1. H2O adsorbed on Si-terminated TaSi2(10-12): rev-vdW-DF2 ΔE$_{ZPE}$,ads 0.08 eV, net charge of the adsorbed species by Bader analysis -0.02 e, adsorbate-induced work function change, one adsorbate per 1.53 nm² -0.39 eV, highest unscaled harmonic adsorbate frequency ω$_{max}$ 3625 1/cm
2. amorphous HfO$_{2}$ surface bearing 6.7 OH groups per nm², reaction [C5H7O2]* + Hf(NEtMe)4 → NEtMe* + [C5H7O2]Hf(NEtMe)3* (Hf(NEtMe)4 = tetrakis(ethylmethylamido)hafnium) at a full inhibitor layer of acetylacetone (enol) (bound by Hacac + OH* → C5H7O2* + H2O; 3.3 per nm²), less one molecule per cell,, supercell area of 1.19 nm²: HSE06-D3(BJ)//r²SCAN+rVV10 (remark: not checked against measurements; from a constrained structure, not a true saddle; one patch of a glass that a learned potential made) transition-state energy relative to the separated reactants 1.39 eV
3. gallium zinc oxide (amorphous, 1 Ga per 1 Zn), O atom (bonded to 1 Ga and 3 Zn at 1.87 to 2.12 Å), defect-free, melt-quenched sample 1: r²SCAN with semicore states (remark: such values missed their lab check; a learned potential made the glass) NQCC C_Q for ¹⁷O 2.24 MHz
4. WCoP in Pnma, r2SCAN structure, axes b < a < c: r2SCAN meta-GGA ⟨v$_{F}$⟩ 3.08 ×10⁵ m/s